Computed values

sX-LDA run on Mg2PdSn2 (I41/amd) finished: D(E) averaged from about 0.2 eV below to about 0.2 eV above EF = 0.251 states/eV per atom
r2SCAN+D3(BJ) run on ordered Ba2As0.5P0.5 (No. 123), (101) surface, 8.8 Å thick film finished: γ_surf = 0.4 J m⁻²
DFT (PBEsol) run on ordered Zn1.5Cd0.5GePbAs4 (No. 5) finished: E_f = 0.0 eV per atom
DFT (r2SCAN) run on Rh3Ti5 (No. 123), substitutional tantalum impurity at the titanium site (site 1 of 3), sublattice concentration 1/20 finished: D(E) averaged from about 0.4 eV below to about 0.4 eV above EF = 0.797 states/eV per atom
DFT (r2SCAN) run on elpasolite TiNaRb2F6, substitutional oxygen impurity at the fluorine site, sublattice concentration 1/24 finished: a = 8.490 Å, average nearest-neighbor distance at the doped site = 1.697 Å, volume change per atom = -0.032 %
r2SCAN+rVV10 run on Ni5Ti3 (No. 123), (110) surface, 8.7 Å thick film finished: γ_surf = 2.3 J m⁻²
OFR2 run on PtFe2 (No. 227), substitutional nickel impurity at the platinum site, sublattice concentration 1/8 finished: D(E) averaged from about 0.4 eV below to about 0.4 eV above EF = 0.726 states/eV per atom, spin polarization around the Fermi energy = -7.73 %, total spin moment per cell = 43.81 Bohr magnetons, largest local magnetic moment (spin contribution) = 2.562 Bohr magnetons
AM05 run on K5PdO2Br (P4/mmm), Cs substituting for K (10-fold site), 1 in 20 (remark: doubtful: it includes the strain energy of another functional's geometry) finished: substitution energy = 0.1 eV
DFT (r2SCAN) run on GaPd4La2As3 (No. 115), neutral interstitial boron, 30-atom supercell, referenced to the pure elements finished: formation energy E_f = 2.3 eV
HSE12 run on CuAgScY (No. 216), (110) surface, 4.8 Å thick film finished: D(E) averaged from about 0.2 eV below to about 0.2 eV above EF = 0.658 states/eV per atom
DFT (r2SCAN) run on Au8Zn2Sn (C2/m), (100) surface, 21.2 Å film finished: γ_surf = 0.9 J m⁻²
vdW-DF2 run on Ni3Rh (No. 139), (100) surface, 5.3 Å thick film finished: D(E) averaged from about 0.2 eV below to about 0.2 eV above EF = 1.736 states/eV per atom, spin polarization around the Fermi energy = -34.42 %, largest local magnetic moment (spin contribution) = 0.746 Bohr magnetons
DFT (r2SCAN) run on Ru3MnV2 (No. 123), (101) surface, 8.5 Å thick film (remark: not the ground state) finished: D(E) averaged from about 0.2 eV below to about 0.2 eV above EF = 0.679 states/eV per atom, spin polarization around the Fermi energy = 44.90 %, largest local magnetic moment (spin contribution) = 4.159 Bohr magnetons
DFT (PBEsol) run on Y2NO (No. 166) finished: K0 = 167 GPa
vdW-DF-cx run on RuTi2 (No. 139) finished: D(E) averaged from about 0.2 eV below to about 0.2 eV above EF = 1.018 states/eV per atom, avg. Fermi velocity vF = 2.928 10⁵ m/s
mTASK run on Zn2Rh3Zr (No. 164), substitutional hafnium impurity at the zirconium site, sublattice concentration 1/6 finished: D(E) averaged from about 0.4 eV below to about 0.4 eV above EF = 0.318 states/eV per atom
DFT (PBEsol) run on Rh3Ir7 (No. 12), (010) surface, 5.7 Å thick film finished: WF = 5.3 eV
r2SCAN+D3(BJ) run on rocksaline MoMgN2, (11-20) surface, 4.3 Å thick film finished: γ_surf = 3.6 J m⁻²
AM05 run on Mg3Si2 (No. 127), substitutional aluminum impurity at the silicon site, sublattice concentration 1/16 finished: D(E) averaged from about 0.4 eV below to about 0.4 eV above EF = 0.283 states/eV per atom
DFT (LDA) run on Zn4Sc3Si2 (No. 189), (10-10) surface, 16.7 Å thick film finished: WF = 3.2 eV
SCAN run on IrGeSe (No. 4) (remark: doubtful) finished: electron effective mass m* = 1.23 m_e
PET-OMAD-S (machine-learned potential) run on WMo3Ru4 (P-6m2) finished: K0 = 310 GPa
r2SCAN+rVV10 run on Cs2Cu2Cd2SeS3 (Cm) finished: E_f = -0.9 eV per atom
EV93 run on MnZr10Sb5 (No. 5) finished: D(E) averaged from about 0.4 eV below to about 0.4 eV above EF = 0.837 states/eV per atom, spin polarization around the Fermi energy = -0.81 %, largest local magnetic moment (spin contribution) = 3.007 Bohr magnetons
DFT (r2SCAN) run on Al5Rh4Ta (No. 123), (110) surface, 6.2 Å thick film finished: γ_surf = 2.1 J m⁻²
DFT (PBEsol) run on Ni6PtPdCo2Fe6 (No. 42) finished: E_f = 0.0 eV per atom
MACE-MPA-0 (machine-learned potential) run on Ga6Mn5 (No. 71), (001) surface, 17.7 Å thick film finished: γ_surf = 1.2 J m⁻²
MACE-MPA-0 (machine-learned potential) run on Ru2Mo (No. 194) finished: V/N = 14 A^3/atom
DFT (LDA) run on InGaSe2 (P3m1), Br substituting for Se (site 4 of 4), 1 in 16 (remark: doubtful: the moment doesn't fit the electron count, so bands are partly filled on this k-mesh) finished: total spin moment per cell = 0.555 Bohr magnetons, largest local magnetic moment (spin contribution) = 0.031 Bohr magnetons
PBEsol+U run on CuAgF6 (No. 148) (remark: doubtful: the run may have ended in a false, metastable or unconverged electronic or spin state) finished: computed VBM–CBM gap = 0.0 eV
HSE03 run on foordite Nb2SnO6, (001) surface, 11.1 Å thick film finished: computed minimum direct band gap = 3.042 eV
optB86b-vdW run on ZnNi6Ru (No. 123), neutral interstitial hydrogen, 32-atom simulation cell finished: D(E) averaged from about 0.4 eV below to about 0.4 eV above EF = 1.335 states/eV per atom